{"compound": "Cd2Zn2S3Se", "space_group": "R3m", "method": "DFT (LDA)", "remark": "doubtful: it includes the strain energy of another functional's geometry", "heat of formation [eV per atom]": -0.69}
{"compound": "Ti8O15", "space_group": "P-1", "method": "DFT-HSE06", "heat of formation [eV per atom]": -3.17, "measured": "formation enthalpy = -7105 kJ/mol (298 K)"}
{"compound": "RhIn2", "space_group": "P-62m", "method": "DFT-HSE06", "remark": "doubtful: it includes the strain energy of another functional's geometry", "heat of formation [eV per atom]": -0.43}
{"compound": "CuFeSb", "space_group": "R3m", "method": "SevenNet-l3i5 (machine-learned potential)", "heat of formation [eV per atom]": 0.13}
{"compound": "BaSrSn2F12", "space_group": "R-3m", "method": "mBEEF", "heat of formation [eV per atom]": -3.32}
{"compound": "InTeS2", "space_group": "R-3m", "method": "DFT-PBEsol", "heat of formation [eV per atom]": -0.31}
{"compound": "B2 VRu", "space_group": "Pm-3m", "method": "OFR2", "remark": "doubtful: it includes the strain energy of another functional's geometry", "heat of formation [eV per atom]": -0.24}
{"compound": "Ba2Au5SbAs2", "space_group": "P-4m2", "method": "DFT-r2SCAN", "heat of formation [eV per atom]": -0.52}
{"compound": "In2SbSe", "space_group": "P4/mmm", "method": "DFT-HSE06", "remark": "doubtful: it includes the strain energy of another functional's geometry", "heat of formation [eV per atom]": -0.29}
{"compound": "Ni3V2O8", "space_group": "Cmce", "method": "vdW-DF-cx", "remark": "doubtful: it includes the strain energy of another functional's geometry", "heat of formation [eV per atom]": -1.75}
{"compound": "RbPdF6", "space_group": "R-3m", "method": "vdW-DF3-opt1", "remark": "doubtful: it includes the strain energy of another functional's geometry", "heat of formation [eV per atom]": -1.69}
{"compound": "ThP2S6", "space_group": "P42/m", "method": "r²SCAN+SOC", "heat of formation [eV per atom]": -1.03}
{"compound": "Ru2Co3Ni2", "space_group": "R3m", "method": "DFT-PBEsol", "heat of formation [eV per atom]": 0.16}
{"compound": "TaNi3", "space_group": "R-3m", "method": "r²SCAN+rVV10", "heat of formation [eV per atom]": -0.30}
{"compound": "Mg6Se2STe3", "space_group": "P31m", "method": "revTPSS", "heat of formation [eV per atom]": -1.11}
{"compound": "TiZr2TaSe8", "space_group": "P2/m", "method": "DFT (LDA)", "remark": "doubtful: it includes the strain energy of another functional's geometry", "heat of formation [eV per atom]": -1.12}
{"compound": "W2SnS4Se2", "space_group": "Cm", "system": "sheet, 1 layer", "method": "r²SCAN+D3(BJ)", "heat of formation [eV per atom]": -0.44}
{"compound": "Ni2V2O7", "space_group": "C2/c", "method": "DFT-HSE06", "remark": "not the ground state", "heat of formation [eV per atom]": -2.11}
{"compound": "TaNb2Mo13", "space_group": "P4/mmm", "method": "MACE-MPA-0 (machine-learned potential)", "heat of formation [eV per atom]": -0.07}
{"compound": "NaBaAgSnSe4", "space_group": "I-4", "method": "DFT-r2SCAN", "heat of formation [eV per atom]": -1.10}
{"compound": "NaLi2AgI4", "space_group": "I-42m", "method": "DFT-r2SCAN", "remark": "doubtful: it includes the strain energy of another functional's geometry", "heat of formation [eV per atom]": -1.24}
{"compound": "Cs2AgAuF6", "space_group": "I4/mmm", "method": "OFR2", "remark": "doubtful: it includes the strain energy of another functional's geometry", "heat of formation [eV per atom]": -1.81}
{"compound": "Sb2STe2", "space_group": "P2/m", "system": "freestanding sheet, 1L", "method": "SG4", "remark": "doubtful: it includes the strain energy of another functional's geometry", "heat of formation [eV per atom]": -0.11}
{"compound": "NiAuIn2", "space_group": "P-3m1", "method": "DFT-PBEsol", "heat of formation [eV per atom]": -0.18}